Computed values

We ran PBEsol on orthorhombic BaInAs [Pnma] and found that its E<sub>f</sub> is -0.82 eV atom⁻¹.

When ZrNb2WN4 [P3m1] is calculated with r²SCAN+SOC (remark: doubtful: it includes the strain energy of another functional's geometry), the E<sub>f</sub> is -1.11 eV atom⁻¹.

When Mg5Zn [R32] is calculated with PET-OMAD-S (machine-learned potential), the E<sub>f</sub> is 0.00 eV atom⁻¹.

When rhombohedral CdHgZn<sub>3</sub>Te<sub>5</sub> [R3m] is calculated with r2SCAN, the E<sub>f</sub> is -0.47 eV atom⁻¹.

When rhombohedral InGa<sub>4</sub>As<sub>2</sub>Sb<sub>3</sub> [R3m] is calculated with r2SCAN, the E<sub>f</sub> is -0.29 eV atom⁻¹.

We ran HSE06+D3(BJ) on monoclinic V<sub>2</sub>CrS<sub>6</sub> [C2/m] (remark: doubtful: it includes the strain energy of another functional's geometry) and found that its E<sub>f</sub> is -0.98 eV atom⁻¹.

We ran optB86b-vdW on LiMoOsAl [F-43m] (remark: doubtful: it includes the strain energy of another functional's geometry) and found that its E<sub>f</sub> is -0.29 eV atom⁻¹.

We ran MS0 on tetragonal MgYAu<sub>2</sub> [P4/mmm] and found that its E<sub>f</sub> is -0.85 eV atom⁻¹.

When LiTiSi<sub>2</sub>O<sub>6</sub> clinopyroxene [C2/c] is calculated with MACE-MPA-0+D3(BJ) (machine-learned potential), the E<sub>f</sub> is -2.94 eV atom⁻¹.

When monoclinic PtNb<sub>2</sub>Te<sub>6</sub> [C2/m] is calculated with LDA (remark: doubtful: it includes the strain energy of another functional's geometry), the E<sub>f</sub> is -0.39 eV atom⁻¹.

We ran PBEsol on hexagonal Sc<sub>3</sub>CuZn<sub>3</sub>Si<sub>2</sub> [P-62m] and found that its E<sub>f</sub> is -0.62 eV atom⁻¹.

We ran r²SCAN+D4 on trigonal Cu<sub>3</sub>O [P-31m] (remark: doubtful: it includes the strain energy of another functional's geometry) and found that its E<sub>f</sub> is -0.27 eV atom⁻¹.

We ran r2SCAN on monoclinic Rb<sub>4</sub>In<sub>4</sub>Po<sub>3</sub>Te [Cm] and found that its E<sub>f</sub> is -0.75 eV atom⁻¹.

When hexagonal VIr<sub>3</sub> [P6<sub>3</sub>/mmc] is calculated with BLYP (remark: doubtful: it includes the strain energy of another functional's geometry), the E<sub>f</sub> is -0.47 eV atom⁻¹.

When tetragonal Mo<sub>5</sub>Ag<sub>2</sub> [I4/mmm] is calculated with r2SCAN, the E<sub>f</sub> is 0.31 eV atom⁻¹.

When monoclinic Na<sub>2</sub>ZnPH [P2<sub>1</sub>/m] is calculated with r²SCAN+rVV10, the E<sub>f</sub> is -0.42 eV atom⁻¹.

We ran r²SCAN+D3(BJ) on ZrTi2N4 [Cmcm] and found that its E<sub>f</sub> is -1.80 eV atom⁻¹.

When MgScTi4Co6 [I4/mmm] is calculated with OFR2 (remark: doubtful: it includes the strain energy of another functional's geometry), the E<sub>f</sub> is -0.39 eV atom⁻¹.

When trigonal RaSr<sub>2</sub>S<sub>3</sub> [P-3m1] is calculated with PBEsol, the E<sub>f</sub> is -2.11 eV atom⁻¹.

When monoclinic Hf<sub>2</sub>TaSSe<sub>5</sub> [Cm] is calculated with PET-OMat-S (machine-learned potential) (remark: doubtful: it includes the strain energy of another functional's geometry), the E<sub>f</sub> is -1.17 eV atom⁻¹.

When La3MnInS7 [P63] is calculated with PBEsol (remark: not the ground state), the E<sub>f</sub> is -1.62 eV atom⁻¹.

When a 2D form of rhombohedral Sc<sub>2</sub>Se<sub>3</sub> (scandium(III) selenide) [R-3m] (1-layer slab) is calculated with LDA (remark: doubtful: it includes the strain energy of another functional's geometry), the E<sub>f</sub> is -1.64 eV atom⁻¹.

We ran OFR2 on monoclinic Au<sub>4</sub>Ag<sub>3</sub>In<sub>2</sub> [C2/m] and found that its E<sub>f</sub> is -0.13 eV atom⁻¹.

We ran BEEF-vdW on orthorhombic MgPt<sub>2</sub>AlGa [Fmm2] (remark: doubtful: it includes the strain energy of another functional's geometry) and found that its E<sub>f</sub> is -0.72 eV atom⁻¹.